Calculated properties

Task: estimate the DFT-PBEsol result for Cl(0.25 ML)/Rh(111) (remark: the added element's arrangement is assumed).
Answer: E_vac − E_F 4.95 eV

Q: What does r²SCAN+rVV10 give for Cu(110) under 3% of biaxial compression?
A: The E_vac − E_F is 4.35 eV.

Task: estimate the RPBE//rev-vdW-DF2 result for Si₂Ta(101̄0) (No. 181) (outer planes as cut: Si2/Ta/Si2/Si at depths of 0.0/0.7/1.3/2.0 Å) (remark: not checked against measurements).
Answer: E_vac − E_F 4.55 eV
In the lab, Si2Ta (P6222) shows a work function of 4.71 eV (298 K).

Q: What does r²SCAN+rVV10//rev-vdW-DF2 give for the (213) surface of Al3Ta (I4/mmm) (outer planes as cut: Al/Al/Al/Ta at depths of 0.0/0.4/0.7/1.1 Å, axes: 3.8 × 3.8 × 8.6 Å) (remark: not checked against measurements)?
A: The E_vac − E_F is 4.40 eV.
As measured, Al3Ta (phase not stated) has a work function of 3 eV (1500 K, approximate).

Q: What does RPBE on rescaled PBEsol geometries give for Ir(701) (No. 225) (vicinal to (100), no surface reconstruction) (remark: not checked against measurements)?
A: The E_vac − E_F is 5.22 eV.
Experimentally, Ir (phase not stated) has a work function of 5.4 eV (zero-temperature intercept of linear fit in T).

Q: What does optB88-vdW//rev-vdW-DF2 give for the (131) surface of ZrSi2 (Cmcm) (outer planes as cut: Zr/Si/Si/Zr at depths of 0.0/0.1/1.9/2.0 Å, axes: 3.7 × 14.8 × 3.7 Å) (remark: not checked against measurements)?
A: The E_vac − E_F is 3.61 eV.
In the lab, ZrSi2 (Cmcm) shows a work function of 3.95 eV.

Task: estimate the r²SCAN+rVV10 result for Zn-doped Ru(0001) with 0.25 ML Zn substituted in the surface layer (remark: the slab's magnetism may be an artefact; the added element's arrangement is assumed).
Answer: E_vac − E_F 4.96 eV

Q: What does optB88-vdW//rev-vdW-DF2 give for CoSi(210) (No. 198) (outer planes as cut: CoSi/Co/Si/CoSi at depths of 0.0/0.2/0.3/0.4 Å) (remark: not checked against measurements)?
A: The E_vac − E_F is 5.04 eV.
Experimentally, CoSi (P213) has a work function of 4.87 eV (polycrystal).

Task: estimate the r²SCAN+rVV10//rev-vdW-DF2 result for Al₃Zr(101) (No. 139) (outer planes as cut: Al/Al/Al/Zr at depths of 0.0/0.5/1.0/1.5 Å, axes: 4.0 × 4.0 × 17.3 Å) (remark: not checked against measurements).
Answer: E_vac − E_F 4.70 eV
In the lab, Al3Zr (phase not stated) shows a work function of 3.31 eV (1400 K, approximate).

Q: What does r²SCAN+rVV10//rev-vdW-DF2 give for NiSi(201) (No. 62) (outer planes as cut: Si/Ni/Si/Ni at depths of 0.0/0.4/0.5/0.6 Å, axes: 5.2 × 3.4 × 5.6 Å) (remark: not checked against measurements)?
A: The E_vac − E_F is 4.85 eV.
Experimentally, NiSi (Pnma) has a work function of 4.82 eV.

Q: What does LDA on rescaled PBEsol geometries give for the (12 5 5) free surface of Mo (No. 229) (vicinal to (211), no surface reconstruction) (remark: not checked against measurements)?
A: The E_vac − E_F is 4.31 eV.

Q: What does DFT-PBEsol give for the (4 3 1̄) free surface of Ta (No. 229) (vicinal to (110), no surface reconstruction) (remark: not checked against measurements)?
A: The E_vac − E_F is 4.38 eV.